DFT results

formula; space group; system; method; magnetic moment [μB/atom]
Fe2Cu2InAl; P-6m2; at 10 GPa; revTPSS; 0.74